Calculated properties

Crystal  Space group  System  Method  Remark  Result
PTe$_2$Y$_3$  P$\bar{3}$m1  (10$\bar{1}$0) slab, 14.3 Å thin film  r²SCAN  -  workfunction 3.44 eV
WAlO4  Cmmm  Re substituting for W, 1 in 4  r²SCAN  doubtful: a reported test of magnetic order or of stability may not show what is said of it  ΔE$_{sub}$ 1.07 eV
BaPd3Ga4  P4/mmm  -  HSE06  -  near-Fermi-level density of states (DOS, window half-width ≈ 0.4 eV) 0.367 states/eV per atom; arithmetic mean of the Voigt and Reuss shear moduli 16.16 GPa; Young's modulus E in the Hill approximation 45.02 GPa; single-crystal elastic constant C11 122.4 GPa; single-crystal elastic constant C12 40.31 GPa; single-crystal elastic constant C13 52.11 GPa
ordered Cs$_{0.5}$Rb$_{0.5}$AgBr$_3$  I$\bar{4}$m2  -  PBEsol  -  heat of formation -1.06 eV atom⁻¹